Simulation summary

Within r2SCAN, MgSi₁₆O₃₂ (space group P2/m) is found to have a distance to the convex hull of 87 meV per atom, a cohesion energy of 6.32 eV per atom and a calculated density of 1.98 g/cm3. Li3Cr2HfS6 (space group C2/m) was studied in r2SCAN, where its N(EF) including spin-orbit coupling equals 0.42 per eV per atom and its cohesive energy including spin-orbit coupling equals 4.36 eV per atom. Within r2SCAN, TaNb₂C₂ (space group R3̄m) (remark: metallic, and in good metals electrons carry most of the heat) is found to have a Wiedemann–Franz electronic thermal conductivity at room temperature of 45 W/mK, a Pugh's ratio B/G of 1.79, a speed of longitudinal sound waves of 6.77 km s⁻¹, a transverse speed of sound of 3.83 km s⁻¹, a Debye velocity of 4.26 km s⁻¹, a Debye temperature of 541 K and a minimum phonon thermal conductivity of 1.5 W/mK. Within r2SCAN, SrLaNi2P2 (space group P-3m1) is found to have an average Sr Bader charge of 1.39 e, an average La Bader charge of 1.57 e, an average Ni Bader charge of -0.27 e and an average P Bader charge of -1.21 e. Within r2SCAN, Mg₂Pt₄Zn₃ (space group C2/m) is found to have an imaginary dielectric function ε2 (interband only) at 3 eV of 8.9 and an imaginary dielectric function ε2 (interband only) at 5 eV of 6.6. FeAl₂F₉ (space group P3̄m1) was studied in r2SCAN+U, where its magnetic moment per atom equals 0.00 Bohr magnetons per atom. V₁₂NiGa₃ (space group Pmmm) was studied in r2SCAN, where its gallium 4p occupation number per atom equals 2.7 and its centre of gravity of the occupied Ga 4p states with respect to the Fermi energy equals -2.95 eV. DyIrGe₂ (space group Immm) was studied in r2SCAN, where its bare Drude plasma energy equals 3.29 eV, its unscreened plasma energy (minimum over polarisation directions) equals 2.32 eV, its lowest plasmon energy equals 17.79 eV, its solar absorptivity of the opaque material equals 51 %, its daylight transmittance of a 10 nm film equals 30 % and its spectral extent of optical hyperbolicity equals 0.00 eV. Within r2SCAN shifted to the HSE06 gap, Sr₃B₂S₆ (space group C2/m) is found to have a n(589 nm) at 27° from the a axis of 2.02, a refractive index at 589 nm at 17° to the c axis of 2.29 and a b-axis refractive index at 589 nm of 2.32. HfTi5C6 (space group C2/m) was studied in r2SCAN, where its stiffness matrix element C44 equals 192 GPa, its stiffness matrix element C55 equals 191 GPa, its stiffness matrix element C66 equals 186 GPa, its stiffness matrix element C15 equals -5.9 GPa, its stiffness matrix element C25 equals 4.5 GPa and its stiffness matrix element C35 equals 1.1 GPa. Within r2SCAN, Na₆CeO₅ (space group I4mm) is found to have a distance to the convex hull of 5 meV per atom, a cohesion energy of 4.06 eV per atom and a calculated density of 3.51 g/cm3. Ca₅N₂S₂ (space group C2/m) was studied in r2SCAN, where its conduction-band effective mass at 8° from the c axis equals 0.29 m_0, its effective electron mass in the b direction equals 0.44 m_0 and its CB effective mass me* at 8° from the a* direction equals 0.61 m_0. Sr₃CrSn₂O₉ (space group C2/m) was studied in r2SCAN+U, where its magnitude of the Cr spin magnetic moment with spin-orbit coupling equals 1.68 μ_B. Within r2SCAN, TaCoB₄ (space group P6/mmm) is found to have a Vzz at the Ta nucleus of 12.8 ×10²¹ V/m², an EFG asymmetry (Ta) of 0.00, an abs(CQ) for Ta of 977 MHz, a highest NQR transition frequency for Ta of 209 MHz, a Vzz at the Co nucleus of 4.83 ×10²¹ V/m² and an EFG asymmetry (Co) of 0.00. Within HSE06, Na₂Zn₂O₃ (space group P4₃2₁2) is found to have a calculated Eg of 2.94 eV. Within r2SCAN, CaTiAs₂ (space group R3̄m) is found to have a formation energy per atom of -1.18 eV per atom. Y₂ScGa₆ (space group P6/mmm) was studied in r2SCAN, where its gallium 4p occupation number per atom equals 2.4 and its centre of gravity of the occupied Ga 4p states with respect to the Fermi energy equals -2.98 eV. Ag3Zn2 (space group Fdd2) was studied in r2SCAN, where its imaginary dielectric function ε2 (interband only) at 3 eV equals 7.5 and its imaginary dielectric function ε2 (interband only) at 5 eV equals 2.9. C₂₂H₂₇CoO₆Ti (space group P1) was studied in r2SCAN+rVV10 shifted to the HSE06 gap, where its refractive index at 589 nm at 28° to the c axis equals 1.78, its n(589 nm) at 37° from the a axis equals 1.82 and its RI at 589 nm (vibration direction 53° from b) equals 1.85. RbGaVF₆ (space group P312) was studied in r2SCAN+U, where its electron DOS effective mass equals 0.61 m_0, its effective density of states in the conduction band at room temperature equals 1.2e+19 cm^-3, its separation between the lowest conduction band and the next one of the same spin equals 1.39 eV, its density of states effective mass of holes equals 39 m_0, its effective density of states at the valence band edge at room temperature equals 6.1e+21 cm^-3 and its VB1–VB2 splitting in the spin channel of the VBM equals 0.00 eV. Within r2SCAN+rVV10, defect chalcopyrite CdAl₂Te₄ is found to have a bulk modulus B of 33.1 GPa. Within r2SCAN, La₆Mg₅Bi (space group Cmmm) is found to have a stiffness matrix element C11 of 75.3 GPa, a stiffness matrix element C12 of 6.4 GPa, a stiffness matrix element C13 of 33.7 GPa, a stiffness matrix element C22 of 74.4 GPa, a stiffness matrix element C23 of 30.0 GPa and a stiffness matrix element C33 of 47.7 GPa. Within r2SCAN+U, YMnCrO₅ (space group P2₁/c) is found to have a formation energy per atom of -2.71 eV per atom. LaAg₅S₄ (space group C2/m) was studied in r2SCAN, where its distance to the convex hull equals 56 meV per atom, its cohesion energy equals 3.69 eV per atom and its calculated density equals 6.03 g/cm3. Mg₇Pt₂Au₂ (space group Imm2) was studied in r2SCAN, where its stiffness matrix element C44 equals 32.4 GPa, its stiffness matrix element C55 equals 41.1 GPa and its stiffness matrix element C66 equals 50.2 GPa. K₃OCl (space group Pnma) was studied in r2SCAN+rVV10, where its average K Bader charge equals 0.79 e, its average O Bader charge equals -1.52 e and its average Cl Bader charge equals -0.86 e. LaNi₃In₆ (space group Pmmn) was studied in r2SCAN, where its imaginary dielectric function ε2 (interband only) at 3 eV equals 18 and its imaginary dielectric function ε2 (interband only) at 5 eV equals 8.0. Within r2SCAN, RhIrZnGa (space group F-43m) is found to have a stiffness matrix element C11 of 341 GPa, a stiffness matrix element C12 of 170 GPa and a stiffness matrix element C44 of 116 GPa. Within r2SCAN, Rb₂Zn(H₂P₂O₇)₂·2H₂O (space group P1̄) is found to have a slope of Eg versus pressure of 79.8 meV/GPa, a calculated slope of Eg versus the natural logarithm of volume of -1.79 eV, a calculated logarithmic volume derivative of the minimum direct bandgap of -1.91 eV and a bulk modulus B of 22.4 GPa. Within r2SCAN, YMnIrSi₂ (space group I4̄m2) is found to have a ρλ product along the least favorable axis of 31.5 ×10⁻¹⁶ Ω m². Within HSE06, LiTlY₂S₄ (space group Cmcm) is found to have a calculated Eg of 2.32 eV. Within r2SCAN+rVV10, C₁₆H₂₀FeLiN (space group P1̄) is found to have an iron 3d occupation number per atom of 6.7, an iron 3d band centre (filled states only, valence band top at zero) of -0.74 eV, a carbon 2p occupation number per atom of 2.9, a carbon 2p band centre (filled states only, valence band top at zero) of -5.52 eV, a nitrogen 2p occupation number per atom of 3.3 and a nitrogen 2p band centre (filled states only, valence band top at zero) of -4.92 eV.